Calculated properties

| crystal | symmetry | system | theory | remark | result |
|---|---|---|---|---|---|
| hafnon (hafnium silicate) | - | fluorine replacing oxygen next to phosphorus replacing silicon (F_O–P_Si), ground-state configuration in each charge state | r2SCAN meta-GGA | the pair may not be bound; not checked against measurements | transition level above valence band (+2/0) 2.99 eV; pressure coefficient of the transition level's height above the valence band (+2/0) 3 meV/GPa; pressure coefficient of the transition level's depth below the conduction band (+2/0) 22 meV/GPa |
| wurtzite GaN | P63mc | Li on Ga's site next to Mg on Ga's site, net spin 1 μB at charge 0 and 2 μB at charge -1, in a metastable form at charge 0 | HSE06 hybrid DFT | may be a broken-symmetry spin state | transition level above valence band (0/-1) 0.37 eV; transition level below conduction band (0/-1) 2.84 eV |
| magnesium aluminate spinel | - | interstitial lithium atom (Li_i) | r2SCAN with HSE06 band edges + a hydrogenic model with r2SCAN's band mass | a lower state may be missing; the host's gap may be too narrow | transition level above valence band (+1/0) 7.10 eV; transition level below conduction band (+1/0) 0.08 eV |
| CuAu-ordered Ga0.5Al0.5As | P-4m2 | cobalt replacing gallium (Co_Ga), ordered alloy | HSE06 hybrid DFT | may be too deep; less sure for a partly filled d or f shell; this method missed its lab check | transition level above valence band (0/-1) 0.21 eV; transition level below conduction band (0/-1) 1.64 eV |
| single interstitial Co atom in a-Y2O3 | - | averaged over cells with only the lowest-energy site of each counted | HSE06 on r2SCAN geometries | not checked against measurements; a learned potential made the glass | transition level above valence band (+3/+2) 1.38 eV; transition level above valence band (+2/+1) 3.01 eV; transition level above valence band (+1/0) 4.07 eV |
| rhombohedral LAO | R-3c | lithium replacing aluminum (Li_Al) | HSE06 hybrid DFT | r2SCAN misplaces the host's 4f levels; the host's gap may be too narrow | transition level above valence band (+2/0) 0.46 eV; transition level below conduction band (+2/0) 5.02 eV; transition level above valence band (0/-2) 0.75 eV; transition level below conduction band (0/-2) 4.73 eV |
| MgZnSe2 | P-4m2 | Mo on Zn's site, an ordered alloy | HSE06 hybrid DFT | less sure for a partly filled d or f shell; the host's gap may be too narrow | transition level above valence band (+2/+1) 0.90 eV; transition level below conduction band (+2/+1) 2.04 eV; transition level above valence band (+1/0) 1.64 eV; transition level below conduction band (+1/0) 1.30 eV; transition level above valence band (0/-1) 2.70 eV; transition level below conduction band (0/-1) 0.24 eV |
| monoclinic As2Se3 | P21/c | Ge on Se's site, on the 4e site with 2 As neighbours at a mean 2.43 Å | HSE06 hybrid DFT | a charge may not be stable | transition level above valence band (+4/+2) 0.02 eV; transition level below conduction band (+4/+2) 2.01 eV |